Simulation summary

* MnO3Zr in R3c, ion: O, by: vacancy, directions: 3: a learned potential (on structures that it relaxed and DFT didn't) activation energy for oxygen migration in all three dimensions by the vacancy mechanism, from a machine-learned interatomic potential 0.80 eV
* La2Sn2O7 in Fd-3m, ion: O, by: vacancy, directions: 3: a learned potential (on structures that it relaxed and DFT didn't) activation energy for oxygen migration in all three dimensions by the vacancy mechanism, from a machine-learned interatomic potential 0.78 eV